Formula; Space group; Case; Method; Shortest I-Ir interatomic distance [angstrom]; Shortest I-Si interatomic distance [angstrom]
IrSi; Pnma, No. 62; I at an interstitial site, another low site, I takes a site of Si and pushes that atom out, I next to 6 Ir and 2 Si, host Si displaced off the lattice sites, 0.12 Å from the nearest ideal Si site; r²SCAN; 2.58; 2.92